Calculated properties

Formula & Symmetry & Case & Theory & Remark & Calculated energy gap [eV] & observed \\
\hline
GdCdAsO & P4/nmm & - & DFT-HSE06 & - & 1.67 & - \\
AgPt$_{8}$ & I4/mmm & - & HSE12s & - & 0.00 & - \\
tantalum disulfide (TaS$_{2}$) & R$\bar{3}$m & - & MS2 & - & 0.00 & - \\
Pt$_{4}$IrNi$_{3}$ & I4/mmm & - & DFT-r2SCAN & - & 0.00 & - \\
Al$_{2}$GaScN$_{4}$ & Pm & Pm ordering, 46% unlike pairs & DFT-r2SCAN & - & 3.72 & - \\
Sn$_{3}$VS$_{4}$Te$_{4}$ & C2 & - & PBEsol+DMFT & - & 0.00 & - \\
Y$_{4}$N$_{2}$STe$_{2}$ & C2/m & under uniaxial strain of +0.8% in the [001] direction & SG4 & - & 0.70 & - \\
aluminum (Al) & - & at 5 GPa & DFT-HSE06 & - & 0.00 & Al (Fm-3m) at ambient pressure: band gap 0 eV (a metal, no gap) \\
AlGa$_{3}$In$_{2}$As$_{6}$ & C222 & +3% equibiaxial strain in (001), other strain components zero & DFT-HSE06 & - & 0.64 & - \\
TlKCl$_{2}$ & R$\bar{3}$m & - & DFT-HSE06 & - & 4.71 & - \\
Ga$_{4}$RbCs$_{3}$H$_{4}$ & Pm & - & DFT-r2SCAN & - & 0.00 & - \\
Al4PAs3 & Amm2 & on the lattice of Ga4PAs3 & B3PW91 & - & 2.58 & - \\
Li$_{5}$NaSe$_{6}$ & R32 & - & MVS & - & 0.00 & - \\
BaAgN & C2/c & - & DFT-r2SCAN & - & 0.60 & - \\
Cd$_{2}$ZnBe$_{2}$SSe$_{4}$ & P1 & Cm ordering, 42% unlike pairs & DFT-r2SCAN & - & 2.04 & - \\
stillwellite-type lead borophosphate & - & - & r²SCANh & - & 5.85 & - \\
Si$_{2}$CGe & Pmc2$_{1}$ & - & HSE12s & - & 0.00 & - \\
Cd$_{4}$Mg$_{2}$Se$_{5}$S & P1 & - & r²SCANh & - & 2.28 & - \\
FeCuBr$_{2}$I$_{2}$ & P1 & biaxially strained by +2% in the (010) plane & mTASK & - & 1.07 & - \\
Zr$_2$NbReS$_8$ & Imm2 & +1.5% strain applied along the [001] axis & GFN1-xTB (tight binding) & - & 0.21 & - \\
platinum disulfide (PtS$_{2}$) & P$\bar{3}$m1 & in the NiS$_{2}$ lattice & r²SCAN+D3(BJ) & doubtful: the gap is so narrow that the bands may be crossed or inverted & 0.07 & unstrained PtS2 (phase not stated): band gap 1.03 eV (indirect) \\
Ti$_{2}$YLaO$_{6}$ & P4/mmm & - & DFT-HSE06 & - & 0.00 & - \\
MoSr$_{2}$O$_{5}$ & C2 & in the Ca$_{2}$MoO$_{5}$ lattice & DFT-HSE06 & - & 4.45 & - \\
BiZn$_{2}$SbO$_{6}$ & R$\bar{3}$ & - & GW (G₀W₀@r²SCAN) & - & 3.64 & - \\